Computed values

Co4Cu3 (space group R-3m) was studied in PBEsol+DMFT, where its highest long-lived on-site d-electron moment in the paramagnetic (PM) phase equals 0.766 μB, its maximum equal-time d-shell moment equals 1.597 μB and its ratio of the quasiparticle effective mass to the band mass equals 2.134.
CoPt2Cu2Al (space group Fmm2) (at 3 GPa) was studied in PBEsol+DMFT, where its highest long-lived on-site d-electron moment in the paramagnetic (PM) phase equals 0.818 μB, its maximum equal-time d-shell moment equals 1.572 μB and its ratio of the quasiparticle effective mass to the band mass equals 1.740.
Within PBEsol+DMFT, VRu2MoN4 (space group P3m1) is found to have a highest long-lived on-site d-electron moment in the paramagnetic (PM) phase of 0.237 μB, a maximum equal-time d-shell moment of 1.653 μB and a ratio of the quasiparticle effective mass to the band mass of 1.198.
Within PBEsol+DMFT, La2CoCuO6 (space group R-3) is found to have a highest long-lived on-site d-electron moment in the paramagnetic (PM) phase of 1.090 μB and a maximum equal-time d-shell moment of 1.593 μB.
Nb2S2SeTe (space group Pm) was studied in PBEsol+DMFT, where its highest long-lived on-site d-electron moment in the paramagnetic (PM) phase equals 0.243 μB, its maximum equal-time d-shell moment equals 1.709 μB and its ratio of the quasiparticle effective mass to the band mass equals 1.139.
Within PBEsol+DMFT, TiFe3In2 (space group P4/mmm) is found to have a highest long-lived on-site d-electron moment in the paramagnetic (PM) phase of 1.815 μB, a maximum equal-time d-shell moment of 2.294 μB and a ratio of the quasiparticle effective mass to the band mass of 2.728.
La3FeSn (space group P4mm) was studied in PBEsol+DMFT, where its highest long-lived on-site d-electron moment in the paramagnetic (PM) phase equals 0.183 μB, its maximum equal-time d-shell moment equals 1.679 μB and its ratio of the quasiparticle effective mass to the band mass equals 1.100.
FeB-type TiSi (space group Pnma) (+4.5% shear strain between [001] and [010]) was studied in PBEsol+DMFT, where its highest long-lived on-site d-electron moment in the paramagnetic (PM) phase equals 0.036 μB, its maximum equal-time d-shell moment equals 1.639 μB and its ratio of the quasiparticle effective mass to the band mass equals 1.138.